{"formula": "Ta3Zr2Fe2", "sg": "C2/m", "case": "+2.4% biaxial strain in the (001) plane", "xc": "r2SCAN+SOC", "calculated energy gap [eV]": 0.00}
{"formula": "FePtPd14", "sg": "Amm2", "xc": "HISS", "calculated energy gap [eV]": 0.00}
{"formula": "ordered BaMg₀.₅Hg₀.₅As₂", "sg": "No. 119", "xc": "PET-MAD-S 1.6 (machine-learned potential)", "formation energy per atom [eV per atom]": -0.83}
{"formula": "RbPbCl₃", "sg": "No. 167", "xc": "r2SCAN", "mean atomic volume [Å3/atom]": 34.3}
{"formula": "Ni₂Fe", "sg": "No. 10", "xc": "CHGNet 0.3.0 (machine-learned potential)", "mean atomic volume [Å3/atom]": 11.0}
{"formula": "Ti4MnAu3", "sg": "P4/mmm", "case": "on the lattice of Ti4MnCu3", "xc": "r2SCAN", "magnetization M [μB per atom]": 0.30}
{"formula": "CaTi₂O₅", "sg": "No. 2", "xc": "rigid-ion Morse (force field)", "bulk modulus [GPa]": 111}
{"formula": "Ni₂GaSnAl", "sg": "No. 11", "xc": "PBEsol", "N(E) within ~0.4 eV of E_F [states/eV per atom]": 0.252, "arithmetic mean of the Voigt and Reuss shear moduli [GPa]": 64.43, "Young's modulus E in the Hill approximation [GPa]": 165.9, "ω_max(Γ) of the simulation cell [cm^-1]": 332.5, "total energy with respect to the P2/m-ordered phase [meV/atom]": 2.701, "Poisson's ratio (Voigt–Reuss–Hill average)": 0.287}